Simulation summary

Task: estimate the r²SCAN+rVV10 result for UTi3S8 [C2/m].
Answer: theoretical band gap 0.00 eV